r2SCAN run on reduced-density amorphous InGaZnO4 (ρ = 5.24 g cm⁻³), O atom (bonded to 2 In and 2 Zn; 3.04 Å from the defect) at an O vacancy holding two H (charge 0; as two H on metals; the missing O was bonded to 2 Ga and 1 Zn; nearest metals Ga at 1.7 Å, Ga at 1.9 Å, Zn at 3.4 Å, In at 3.9 Å and Ga at 4.1 Å) (remark: such values missed their lab check; a learned potential made the glass) finished: ¹⁷O quadrupole coupling constant (C_Q) = 3.75 MHz, asymmetry parameter of the nuclear quadrupole interaction = 0.84